{"compound": "Ru2HfSi", "space_group": "Fm-3m, cubic", "method": "hybrid DFT (HSE06)", "theoretical band gap [eV]": 0.84}
{"compound": "Ag5CoF8", "space_group": "I-4, tetragonal", "method": "r²SCAN+U", "electron mass (in the ab plane) [m_e]": 9.5}